Simulation summary

In2Si2O7 (Fd-3m), at 15 GPa by RS-DDH -> computed smallest direct gap 5.496 eV
CsAlSe2O8 (P-3m1), at 8 GPa by RS-DDH -> computed smallest direct gap 7.192 eV, median energy of the optical transitions 15.59 eV
BaSrPbF6 (Imm2), -2% [100] uniaxial strain by HSE06 -> computed smallest direct gap 6.782 eV, energy relative to the unstrained cell 1.785 meV/atom, uniaxial stress, positive in tension -1.421 GPa
MgZnSe2 (R3m), (10-10)-plane biaxial strain: +1.6% by GW (G₀W₀@PBEsol) -> computed smallest direct gap 2.524 eV
CsK5Sb2 (P3m1) by WC -> computed smallest direct gap 0.404 eV
Li4Sr4Bi3Sb (I4mm), uniaxial [100] strain of +1.5%, laterally clamped by MVS -> computed smallest direct gap 1.420 eV
Na2AgTlF6 (R3), (11-20)-plane biaxial strain: -1% by r2SCAN -> computed smallest direct gap 1.172 eV
C8H5ClN4 (P-1), at 1.5 GPa by LDA -> computed smallest direct gap 2.411 eV
Ag2YGaGeO6 (C2), at 6 GPa by PBEsol -> computed smallest direct gap 1.512 eV
Li2MgGeS4 (I-4) by PBEsol -> computed smallest direct gap 2.869 eV
Cd3S2Te (Cm), +4.5% biaxial strain in the (001) plane by PBE0-1/3 -> computed smallest direct gap 2.560 eV
Ba2Pb4HfO8 (I4/mmm) by SG4 -> computed smallest direct gap 1.011 eV
Cd3Zn3Se5Te (P3m1), (0001)-plane biaxial strain: +1.6% by WC -> computed smallest direct gap 0.496 eV
LuScCu2O2Se2 (P4mm), -4.5% uniaxial strain along [110] by r2SCAN -> computed smallest direct gap 1.758 eV
Cs2AuBi (Cmcm) by DD-r2SCANH -> computed smallest direct gap 1.632 eV
GeSiO4 (Fdd2), -1.5% uniaxial strain along [001] by GLLB-SC -> computed smallest direct gap 7.901 eV